At the DFT (r2SCAN) level, the Rh_Ir defect (4-fold site) in BaIr2Sn2 (space group Cmme) (on 1 of 12 sublattice sites) shows a substitution energy of -0.50 eV.

According to hybrid DFT (HSE06), the Pt_Rh defect in H6KRhSr (space group F-43m) (on 1 of 8 sublattice sites) (remark: doubtful: it includes the strain energy of another functional's geometry) has a substitution energy of 1.26 eV.

At the PET-OMat-S (machine-learned potential) level, the Ga_In defect (6-fold site) in In3S4 (space group I41/amd) (on 1 of 12 sublattice sites) (remark: doubtful) shows a substitution energy of 0.15 eV.

At the DFT-PBEsol level, the C_B defect (9-fold site) in B4MoV2 (space group Immm) (on 1 of 20 sublattice sites) (remark: doubtful: it relaxed to a cell whose proportions differ from the given one's by over 8%) shows a substitution energy of 1.67 eV.